Calculated properties

Within DFT-r2SCAN, Br_i migration in trigonal Ta2N [#162] (remark: not checked against measurements; the lowest interstitial has a host atom off its site, which may take a high barrier to reach; in the undisturbed crystal it would dissolve less, bind to vacancies more strongly and perhaps move faster; the small cell strains the interstitial, raising its energy; the small cell strains the saddle, raising its energy; reaching this path from the most stable site may cost more) is found to have a migration barrier for 3D diffusion without ZPE correction of 2.27 eV and a ZPE-corrected migration barrier for 3D diffusion of 2.27 eV.

Within r2SCAN+rVV10 on rescaled r2SCAN geometries, P migration by the interstitial mechanism in RuO2 [P42/mnm] (remark: not checked against measurements; run without spin, though r2SCAN would give the crystal moments; a lower path may have been missed) is found to have a migration barrier for 3D diffusion without ZPE correction of 1.79 eV and a 3D diffusion barrier with r2SCAN zero-point correction of 1.75 eV.

Within DFT-r2SCAN, S_i migration in cubic Ni3Al [#221] (remark: not checked against measurements; run without spin, though r2SCAN would give the crystal moments) is found to have a migration barrier for 3D diffusion without ZPE correction of 1.76 eV and a ZPE-corrected migration barrier for 3D diffusion of 1.73 eV.

B_i migration in tetragonal Ti2N [#136] was studied in DFT-r2SCAN (remark: not checked against measurements), where its migration barrier for 3D diffusion without ZPE correction equals 2.70 eV and its ZPE-corrected migration barrier for 3D diffusion equals 2.69 eV.

B_i migration in cubic ZrN [#225] (stable configuration: substitutional B on the N sublattice plus the ejected N atom) was studied in r2SCAN+rVV10 on rescaled r2SCAN geometries (remark: not checked against measurements), where its migration barrier for 3D diffusion without ZPE correction equals 2.68 eV and its 3D diffusion barrier with r2SCAN zero-point correction equals 2.64 eV.

Within PBEsol on rescaled r2SCAN geometries, P_i migration in hexagonal NbSi2 [#180] (via a kick-out step in which P replaces a lattice Si atom) (remark: not checked against measurements) is found to have a migration barrier for 3D diffusion without ZPE correction of 0.74 eV and a 3D diffusion barrier with r2SCAN zero-point correction of 0.72 eV.

Within PBEsol on rescaled r2SCAN geometries, Ar migration by the interstitial mechanism in PtAl2 [Fm-3m] (at rest Ar takes a site of Pt and pushes that atom out) (remark: not checked against measurements; the lowest interstitial has a host atom off its site, which may take a high barrier to reach; in the undisturbed crystal it would dissolve less, bind to vacancies much more strongly and perhaps move faster; the saddle has a very soft mode, so its vibrations are rough; reaching this path from the most stable site may cost more) is found to have a 3D diffusion barrier with r2SCAN zero-point correction of 1.64 eV.

Within r2SCAN+rVV10 on rescaled r2SCAN geometries, I_i migration in orthorhombic NiSi [#62] (stable configuration: substitutional I on the Si sublattice plus the ejected Si atom) (remark: not checked against measurements; the lowest interstitial has a host atom off its site, which may take a high barrier to reach; the small cell strains the interstitial, raising its energy; the small cell strains the saddle, raising its energy) is found to have a migration barrier for 3D diffusion without ZPE correction of 2.47 eV and a 3D diffusion barrier with r2SCAN zero-point correction of 2.45 eV.

Within r2SCAN+rVV10 on rescaled r2SCAN geometries, C_i migration in trigonal V2N [#162] (via a kick-out step in which C replaces a lattice N atom) (remark: not checked against measurements; the lowest interstitial has a host atom off its site, which may take a high barrier to reach; in the undisturbed crystal it would dissolve less, bind to vacancies more strongly and perhaps move faster) is found to have a migration barrier for 3D diffusion without ZPE correction of 2.73 eV and a 3D diffusion barrier with r2SCAN zero-point correction of 2.70 eV.

B migration by the interstitial mechanism in CoSi2 [Fm-3m] (at rest B takes a site of Co and pushes that atom out) was studied in RPBE on rescaled r2SCAN geometries (remark: not checked against measurements; the lowest interstitial has a host atom off its site, which may take a high barrier to reach; in the undisturbed crystal it would dissolve less, bind to vacancies much more strongly and perhaps move faster; reaching this path from the most stable site may cost more), where its migration barrier for 3D diffusion without ZPE correction equals 2.05 eV and its 3D diffusion barrier with r2SCAN zero-point correction equals 2.06 eV.

C_i migration in hexagonal NbN [#187] (stable configuration: substitutional C on the N sublattice plus the ejected N atom) was studied in DFT-r2SCAN (remark: not checked against measurements), where its migration barrier for 3D diffusion without ZPE correction equals 2.86 eV and its ZPE-corrected migration barrier for 3D diffusion equals 2.81 eV.

B_i migration in tetragonal Nb4N3 [#139] (via a kick-out step in which B replaces a lattice N atom) was studied in RPBE on rescaled r2SCAN geometries (remark: not checked against measurements; a lower path may have been missed), where its migration barrier for 3D diffusion without ZPE correction equals 4.52 eV and its 3D diffusion barrier with r2SCAN zero-point correction equals 4.49 eV.

Within RPBE on rescaled r2SCAN geometries, I_i migration in cubic CoSi [#198] (stable configuration: substitutional I on the Si sublattice plus the ejected Si atom) (remark: not checked against measurements; the small cell strains the interstitial, raising its energy; the small cell strains the saddle, raising its energy) is found to have a migration barrier for 3D diffusion without ZPE correction of 2.45 eV and a 3D diffusion barrier with r2SCAN zero-point correction of 2.45 eV.

Within r2SCAN+rVV10 on rescaled r2SCAN geometries, C_i migration in hexagonal Ta5N6 [#193] (stable configuration: substitutional C on the N sublattice plus the ejected N atom) (remark: not checked against measurements; the real crystal is probably full of vacancies, unlike this ideal one) is found to have a migration barrier for 3D diffusion without ZPE correction of 3.65 eV and a 3D diffusion barrier with r2SCAN zero-point correction of 3.61 eV.

He_i migration in cubic TaC [#225] was studied in PBEsol on rescaled r2SCAN geometries (remark: not checked against measurements; the barrier differs much at the rougher settings that chose the path), where its migration barrier for 3D diffusion without ZPE correction equals 0.69 eV and its 3D diffusion barrier with r2SCAN zero-point correction equals 0.66 eV.

Within DFT-r2SCAN, Cl migration by the interstitial mechanism in TaB2 [P6/mmm] (remark: not checked against measurements; the real crystal is probably full of vacancies, unlike this ideal one; the small cell strains the interstitial, raising its energy; the small cell strains the saddle, raising its energy) is found to have a migration barrier for 3D diffusion without ZPE correction of 1.03 eV and a ZPE-corrected migration barrier for 3D diffusion of 1.01 eV.